Computed values

When SrCrF4 (space group I4/mcm) is calculated with r²SCAN+U (remark: the magnetic order is undecided), the net magnetic moment is 0.67 μB per atom. When In2SbSe5 (space group P2/c, no. 13) is calculated with r²SCAN+rVV10, the net magnetic moment is 0.00 μB per atom. When TiMn3Ir4 (space group Cmmm) is calculated with SCAN (remark: the magnetic order is undecided), the net magnetic moment is 0.39 μB per atom. We ran r²SCAN+rVV10 on ZnGa2SiS6 (space group P63/mcm) and found that its net magnetic moment is 0.00 μB per atom. When ScW4B (space group P4/nmm, no. 129) is calculated with r2SCAN, the net magnetic moment is 0.00 μB per atom. We ran r²SCAN+rVV10 on FeScSe3 (space group C2/m, no. 12) and found that its net magnetic moment is 0.00 μB per atom. We ran r²SCAN+rVV10 on MnRh3Sb4 (space group P-31m, no. 162) and found that its net magnetic moment is 0.43 μB per atom. We ran r²SCAN+rVV10 on NiCoMoS4 (space group P4122) and found that its net magnetic moment is 0.00 μB per atom. When TlMg2OsO6 (space group R3, no. 146) is calculated with HSE06, the net magnetic moment is 0.00 μB per atom. We ran r2SCAN on GeSe2S (space group P3221) and found that its net magnetic moment is 0.00 μB per atom. We ran PBEsol on CaCoN (space group P4_2/mmc, no. 131) and found that its net magnetic moment is 0.00 μB per atom. We ran r²SCAN+U on Co2As2O7 (space group Cc, no. 9) and found that its net magnetic moment is 0.27 μB per atom. When Sm4EuNi3C (space group Cmcm, no. 63) is calculated with r2SCAN (remark: 4f moments left out), the net magnetic moment is 0.00 μB per atom. We ran r²SCAN+rVV10 on NiRh4Bi5 (space group Cmcm, no. 63) and found that its net magnetic moment is 0.00 μB per atom. We ran r2SCAN on SrSc3As3 (space group P2_1/m, no. 11) (remark: the magnetic order is undecided) and found that its net magnetic moment is 0.12 μB per atom. When Hf2Mn4Zn3C3 (space group C2/m, no. 12) is calculated with r2SCAN, the net magnetic moment is 0.00 μB per atom. We ran r²SCAN+U+rVV10 on FeSn(SeO3)2 (space group P63/mmc) and found that its net magnetic moment is 0.00 μB per atom. When La2AlCr2N5 (space group Cmmm, no. 65) is calculated with r2SCAN, the net magnetic moment is 0.00 μB per atom. We ran r2SCAN on Mn2GaC (space group R-3m, no. 166) and found that its net magnetic moment is 0.00 μB per atom. When SrNbWTe5 (space group P4/nbm, no. 125) is calculated with r2SCAN (remark: the magnetic order is undecided), the net magnetic moment is 0.02 μB per atom. When In2SiF6 (space group Fm-3m) is calculated with r²SCAN+rVV10, the net magnetic moment is 0.00 μB per atom. When Ba2Sr2BiSbTe (space group P2_12_12_1, no. 19) is calculated with r²SCAN+rVV10, the net magnetic moment is 0.00 μB per atom. We ran r2SCAN on LaCr2Si2 (space group I4/mmm, no. 139) and found that its net magnetic moment is 0.00 μB per atom. We ran r2SCAN on NbIn5Al (space group Pm) and found that its net magnetic moment is 0.00 μB per atom. When ThAg2P2 (space group P-3m1, no. 164) is calculated with r2SCAN, the net magnetic moment is 0.00 μB per atom. When Cu2ZnRuO4 (space group C2/c, no. 15) is calculated with r2SCAN (remark: the magnetic order is undecided), the net magnetic moment is 0.00 μB per atom. When Gd2ZrO5 (space group Cmcm, no. 63) is calculated with r2SCAN, the net magnetic moment is 0.00 μB per atom. We ran r²SCAN0 on B2O3 (space group Cc, no. 9) and found that its net magnetic moment is 0.00 μB per atom. When RhZn3Sb3 (space group P6_3/mmc, no. 194) is calculated with r²SCAN+rVV10, the net magnetic moment is 0.00 μB per atom. We ran r²SCAN+rVV10 on CuRu2OI6 (space group C2/m, no. 12) and found that its net magnetic moment is 0.02 μB per atom. We ran r²SCAN+rVV10 on TiCu3P2 (space group Pmc2_1, no. 26) and found that its net magnetic moment is 0.00 μB per atom. When BiTi2O6 (space group C2/c, no. 15) is calculated with r²SCAN+rVV10, the net magnetic moment is 0.00 μB per atom.